First-principles data

vacant O site near the boundary between non-crystalline Al₂O₃ and non-crystalline SiO₂, a-Al₂O₃ side, 1.2 Å from interface 2, site with 2 Al nearest neighbors by r2SCAN (remark: one site in one model; a metastable level in HSE06; includes a wider rearrangement of the stack; not converged with the cell's size; a lower structure may be missing; the same calculation in HSE06 missed its lab check) => transition level above valence band of amorphous Al2O3 (+2/+1) 2.13 eV